* In2AlN3 [I-4m2, #119], (1 0 0) surface, 5.1 Å film: HSE06 hybrid DFT mean NN distance 1.971 Å, distance between the top and bottom atomic planes of the slab 3.597 Å, shortest nearest-neighbor distance 1.837 Å
* HfZrCS [P-6m2, #187], phosphorus on the sulfur site (next to 6 Hf), 1 in 8: MS0 (remark: doubtful: it includes the strain energy of another functional's geometry) substitution energy E_sub 0.82 eV
* CaFeIrP2 [I-4m2], S substituting for P, 1 in 10: PBEsol+DMFT largest long-lived d-shell local moment in the paramagnetic state 0.233 μ_B, max. d-shell μ_inst 1.704 μ_B
* MgSn5Te6 [C2/m, #12], bismuth on the tin site (site 2 of 3), 1 in 15: SCAN+rVV10 (remark: doubtful: it includes the strain energy of another functional's geometry) substitution energy E_sub 0.64 eV
* Ta6Mo [R-3, #148], (10-11) surface, 8.2 Å film: r2SCAN+rVV10 E_surf 3.29 J/m²
* AuHS [Aem2, #39], two-dimensional structure, 1 layer: rVV10 ΔE_f -0.09 eV/atom
* PdCuGa [I4mm, #107]: PET-MAD-S 1.6 (machine-learned potential) (remark: without LO-TO splitting) highest phonon wavenumber at q = 0 (without LO–TO splitting) 199 cm⁻¹
* Ir2Rh7 [P-31m], (11-20) surface, 7.0 Å film: HSE06 hybrid DFT (remark: doubtful) near-Fermi-level density of states (DOS, window half-width ≈ 0.2 eV) 0.900 states/eV per atom
* KInCl3 [R-3, #148]: SOGGA static relative permittivity 10.5
* SrPdBi2O6 [R3], Te substituting for Bi (site 2 of 2), 1 in 8: r2SCAN meta-GGA lattice parameter a 5.959 Å, c-axis lattice parameter 14.80 Å, average bond length at the dopant site (6 nearest neighbors) 2.268 Å
* Ta4NbW [P4/mmm, #123]: MACE-MPA-0 (machine-learned potential) G_Hill 49.50 GPa, Hill-averaged Young's modulus 138.0 GPa, c11 323.2 GPa, c12 179.1 GPa, c13 165.8 GPa, c33 285.1 GPa
* HfMo3Se2Te6 [P3m1, #156], bismuth on the tellurium site (site 5 of 6), 1 in 24: MACE-MPA-0 (machine-learned potential) (remark: doubtful: it includes the strain energy of another functional's geometry) substitution energy E_sub 1.15 eV